DFT results

the reactant complex of the gas-phase oxidative addition Cu(acac) + HI → CuH(acac)I, singlet; acac: acetylacetonate by PW6B95-D3(BJ)//ωB97X-D3(BJ) (remark: not checked against measurements) → enthalpy at 298 K relative to the separated reactants -67.1 kJ/mol
reactant complex of the gas-phase protolysis Ru(acac)2(CO)2 + N2H4 → Ru(NH2NH)(acac)(CO)2 + Hacac, singlet; Hacac: acetylacetone (enol), acac: acetylacetonate by PBE0-D3(BJ)//ωB97X-D3(BJ) (remark: not checked against measurements) → enthalpy at 298 K relative to the separated reactants -32.9 kJ/mol
product adduct Y(N(CH3)2)Cl2···Al(N(CH3)2)2Cl of the gas-phase ligand exchange between YCl3 and Al(N(CH3)2)3, singlet by r2SCAN-D4//ωB97X-D3(BJ) (remark: not checked against measurements) → enthalpy at 298 K relative to the separated reactants -224.6 kJ/mol
post-reaction complex of the ligand exchange WO2Cl2 + Al(C2H5)3 → WO2(C2H5)Cl + Al(C2H5)2Cl in the gas phase, singlet by r2SCAN-D4//ωB97X-D3(BJ) (remark: not checked against measurements) → enthalpy at 298 K relative to the separated reactants -187.1 kJ/mol